Calculated properties

| Crystal | Method | Remark | Result |
|---|---|---|---|
| reaction Si(CH3)(N(CH3)2)* → N(CH3)2* + SiCH3* on Mo(110) | optB88-vdW//rev-vdW-DF2 | the same calculation in rev-vdW-DF2 missed its lab check | barrier height from the adsorbed reactant to the transition state 0.26 eV |
| elementary step CNH2* → NH2* + C* on the Al-terminated (110) surface of γ-phase TiAl | RPBE//rev-vdW-DF2 | - | barrier height from the adsorbed reactant to the transition state 0.64 eV |
| the reaction CH4* → CH3* + H* on W(110) | optB88-vdW//rev-vdW-DF2 | the same calculation in rev-vdW-DF2 missed its lab check | barrier height from the adsorbed reactant to the transition state 0.78 eV; apparent activation energy relative to the gas-phase reactant 0.63 eV |
| the reaction AlHI2* → AlI2* + H* on Al/Co-terminated CoAl(110) | rev-vdW-DF2 | this method missed its lab check; an adsorbate has partly split; only an estimate, as no saddle converged | barrier height from the adsorbed reactant to the transition state 0.39 eV |
| elementary step RuCl(CO)3* + * → Ru(CO)3* + Cl* on Ru(0001) | RPBE//rev-vdW-DF2 | - | barrier height from the adsorbed reactant to the transition state 0.03 eV |
| the reaction CH2NH* → CHNH* + H* on Si-terminated TaSi2(10-12) | RPBE//rev-vdW-DF2 | the surface itself rearranges | barrier height from the adsorbed reactant to the transition state 0.92 eV |
| reaction AlH2(Cp)* → AlH2* + (Cp)* on Al-terminated RuAl(100) | r²SCAN+rVV10//rev-vdW-DF2 | the same calculation in rev-vdW-DF2 missed its lab check | barrier height from the adsorbed reactant to the transition state 0.88 eV; apparent activation energy relative to the gas-phase reactant -1.81 eV |
| Ta(NH)Br5*-to-Ta(HBr)NBr4* step on an ε-TaN(10-11) slab terminated by N atoms | r²SCAN+rVV10//rev-vdW-DF2 | the same calculation in rev-vdW-DF2 missed its lab check; only an estimate, as no saddle converged | barrier height from the adsorbed reactant to the transition state 1.21 eV |
| TiSi(210) surface reaction C2H5* → CH3CH* + H* (Si-terminated slab, cell edges b < c < a) | r²SCAN+rVV10//rev-vdW-DF2 | the same calculation in rev-vdW-DF2 missed its lab check; the barrier may be too low, as DFT didn't follow the whole path | barrier height from the adsorbed reactant to the transition state 0.68 eV |
| the reaction C2H2* → CHC* + H* on Si-terminated NiSi2(111) | optB88-vdW//rev-vdW-DF2 | the same calculation in rev-vdW-DF2 missed its lab check | barrier height from the adsorbed reactant to the transition state 1.56 eV; apparent activation energy relative to the gas-phase reactant -0.30 eV |
| elementary step RhCl(CO)* + * → Rh(CO)* + Cl* on Rh(111) | RPBE//rev-vdW-DF2 | - | barrier height from the adsorbed reactant to the transition state 0.47 eV |
| surface reaction CH3CH2CH2_ads → CH3CH2CH_ads + H_ads on NiSi(010) terminated by both Ni and Si atoms (axis convention b < a < c) | optB88-vdW//rev-vdW-DF2 | the same calculation in rev-vdW-DF2 missed its lab check | barrier height from the adsorbed reactant to the transition state 1.32 eV |
| surface dissociation step CH2CCHCCH2* + * → CH2CCHCCH* + H* on Al/Rh-terminated RhAl(110) | r²SCAN+rVV10//rev-vdW-DF2 | the same calculation in rev-vdW-DF2 missed its lab check; the barrier may be far too high, as the path may not begin at the reactant's lowest pose | barrier height from the adsorbed reactant to the transition state 0.78 eV |
| cyclo[CH(SiH3)CHCHCHCH]_ads → Cp_ads + SiH3_ads on PtSi(011) (Si termination, b < a < c) | r²SCAN+rVV10//rev-vdW-DF2 | the same calculation in rev-vdW-DF2 missed its lab check | barrier height from the adsorbed reactant to the transition state 1.70 eV; apparent activation energy relative to the gas-phase reactant -0.68 eV |
| reaction Mo((CH3)3CN)(NH2)* → Mo((CH3)3CN)* + NH2* on Mo/N-terminated β-Mo2N(001) | RPBE//rev-vdW-DF2 | the program warned about an electronic state | barrier height from the adsorbed reactant to the transition state 1.29 eV |
| BO_ads → B_ads + O_ads on NbSi2(10-12), Si-terminated | optB88-vdW//rev-vdW-DF2 | the same calculation in rev-vdW-DF2 missed its lab check | barrier height from the adsorbed reactant to the transition state 0.62 eV |